## a rearranged form of amorphous Al2O3 with F, after replacing 2.7 O per nm² by 2 F each, 1.11 nm² cell
r2SCAN+rVV10 results
remark: from a provisional projection; one patch of a glass that a learned potential made
ICOHP before modification, averaged over the intact back bonds to the F and O neighbors of surface Al that goes on to bind 1 added F: -5.34 eV
average ICOHP per intact back bond to F or O on the modified surface, for surface Al coordinated by 1 added F: -5.24 eV

## W in Im-3m, in hydrostatic tension
r2SCAN meta-GGA results
stored elastic energy at 0.8% mean normal strain: 8.9 meV atom⁻¹
stored elastic energy at 2% mean normal strain: 54.0 meV atom⁻¹
stored elastic energy at 4% mean normal strain: 203.2 meV atom⁻¹
stored elastic energy at 6% mean normal strain: 430.0 meV atom⁻¹
stored elastic energy at 8% mean normal strain: 719.1 meV atom⁻¹
stored elastic energy at 10% mean normal strain: 1057.5 meV atom⁻¹

## dissociation of SnHBr into SnH and Br in the gas phase
r2SCAN-D4//ωB97X-D3(BJ) results
remark: not checked against measurements
bond dissociation energy at 0 K: 3.38 eV

## germanium, vanadium interstitial, total spin moment of 3 μB in the +2 charge state and 4 μB in the +1 charge state
r2SCAN meta-GGA results
configuration coordinate displacement ΔQ for the +2/+1 transition: 0.62 amu^½ Å
maximum displacement of any atom between the q = +2 and q = +1 geometries: 0.01 Å

## 3C-SiC (F-43m) with Te on 3.7% of the C sites (1.8×10²¹ cm⁻³), periodic array of neutral dopants, at the undoped r2SCAN lattice, no spin-orbit coupling
LAK on r2SCAN geometries results
remark: not checked against measurements; its carriers just fill a band of the ordered array, and might be free in a random alloy
change in energy with doping of the lowest level arising from valence band edge splitting: -0.453 eV
spectral weight of the lowest sublevel of the split valence band edge: 29 %
shift of the second-lowest VBM sublevel (doped − undoped): 0.224 eV
SW of the 2nd-lowest VBM sublevel: 68 %

## adsorbed Mo(HI)(NH)I3 on β-phase Mo2N(001) with a mixed Mo–N termination
rev-vdW-DF2 results
remark: the program warned about an electronic state; some starts fell apart, so it may be short-lived
net charge of the adsorbed species by Bader analysis: -1.16 e
ΔΦ upon adsorption (1 adsorbate per 1.08 nm²): -0.40 eV
upper end of the adsorbate's harmonic vibrational spectrum: 3360 cm^-1

## amorphous indium gallium oxide with an atomic In:Ga ratio of 1:1, O atom (neighbours Ga at 1.97 Å (which has 5 O), In at 2.10 Å (5 O), In at 2.29 Å (5 O), In at 2.33 Å (5 O)), quench 1, defect-free, rearranged to lower energy, 1 eV broadening, energies calibrated to expt. ZnO peak
r2SCAN with half a core hole results
remark: not checked against measurements; a learned potential made the glass
maximum cross-section σ_max of the 1st of 3 O K-edge absorption peaks: 0.85 Mb
σ_abs at O K-edge peak 2 of 3: 1.01 Mb
O K-edge XANES intensity at the top of peak 3 of 3 (as a cross section): 0.96 Mb

## aqueous-phase conversion of [TiCl3(OH)(H2O)2] to [TiCl4(H2O)2] with uptake of Cl⁻ and H⁺ and release of H2O
ωB97M-V/SMD//B3LYP-D4 with 12 explicit outer waters results
remark: not checked against measurements, and ωB97M-V/SMD's mean absolute error on binding constants is 1.8 log units
log K at 25 °C: -8.7
standard Gibbs free energy of reaction at 25 °C: 49.5 kJ/mol